Calculated properties

1. amorphous HfF4, top Hf atom (originally bonded to 6 F) carrying 4 CH3 (the surface has 4 F fewer), 1.39 nm² cell: r2SCAN+rVV10 (remark: one site of one small amorphous model) Bader charge of the Hf atom 2.44 e, total Bader charge of the ligands -2.07 e, outward displacement of the Hf atom 0.43 Å, length of the Hf atom's shortest bond to the surface 2.19 Å, number of the Hf atom's remaining bonds to the surface 2
2. HfF4(100) facet, top Hf atom (originally bonded to 6 F) carrying 2 NMe2 (the surface has 2 F fewer), 1.52 nm² slab cell: r2SCAN+rVV10 (remark: a state may be metastable) Bader charge of the Hf atom 2.71 e, total Bader charge of the ligands -0.97 e, outward displacement of the Hf atom 0.10 Å, length of the Hf atom's shortest bond to the surface 2.03 Å, number of the Hf atom's remaining bonds to the surface 4
3. 2H-molybdenum disulphide, substitutional Hf on the Mo site (Hf_{Mo}): r2SCAN+rVV10 Bader charge of the Hf atom (defect charge 0) 1.95 e, Bader charge of the Hf atom (defect charge -1) 1.93 e, Bader charge of the Hf atom (defect charge -2) 1.90 e
4. amorphous HfO2 with 6.7×10¹⁴ F atoms/cm², top Hf atom (originally bonded to 5 F and 1 O) carrying 1 OCH3 (the surface has 1 F fewer), 1.19 nm² slab cell: r2SCAN+rVV10 (remark: one patch of a glass that a learned potential made; the surface is metastable, as it has a lower form) Bader charge of the Hf atom 2.79 e, total Bader charge of the ligands -0.65 e, outward displacement of the Hf atom 0.02 Å, length of the Hf atom's shortest bond to the surface 1.97 Å, number of the Hf atom's remaining bonds to the surface 4
5. fluorinated monoclinic HfO2(-111) surface at a F coverage of 18.3 nm⁻², top Hf atom (originally bonded to already come out onto the surface, 6.3 Å from its site, and has 6 F) carrying 2 OCH3 (the surface has 2 F fewer), rebuilt surface, 1.31 nm² simulation cell: r2SCAN+rVV10 (remark: includes a rearrangement of the surface; the surface has many rebuilt forms, and lower ones may exist; the surface is metastable, as it has a lower form) Bader charge of the Hf atom 2.81 e, total Bader charge of the ligands -1.24 e, outward displacement of the Hf atom -1.27 Å, length of the Hf atom's shortest bond to the surface 2.10 Å, number of the Hf atom's remaining bonds to the surface 2
6. amorphous HfOF2, top Hf atom (originally bonded to 6 F), 1.39 nm² cell: r2SCAN+rVV10 (remark: one site of one small amorphous model) Bader charge of the Hf atom 2.90 e, length of the Hf atom's shortest bond to the surface 2.01 Å